| Compound | Case | Theory | Remark | Result |
|---|---|---|---|---|
| bare a-InGaZnO$_4$ surface | N atom (in C10H30N5Ta; bonded to 2 C and Ta; one of 3 alike) of reacted Ta(NMe2)5 (split into C8H24N4Ta (on Ga and O) and C2H6N (on Ga)), coverage 0.86 per nm² | PBEsol ΔSCF on r²SCAN+rVV10 geometries | not checked against measurements; one small patch, and a learned potential made the glass; other products may be lower | core-level N 1s binding-energy shift (relative to N bonded to 2 C and Ta in gaseous Ta(NMe2)5, the mean over its unlike such atoms) 0.90 eV |
| amorphous Al2O3 with 7.2 F per nm² | N atom (bonded to 2 H and C, and to Al of the surface) of intact adsorbed aniline, coverage 0.90 per nm² | PBEsol ΔSCF on r²SCAN+rVV10 geometries | not checked against measurements; one small patch, and a learned potential made the glass; the surface is metastable, as it has a lower form; a bond of the surface opens | core-level N 1s binding-energy shift (relative to N bonded to 2 H and C in gaseous aniline) 1.90 eV |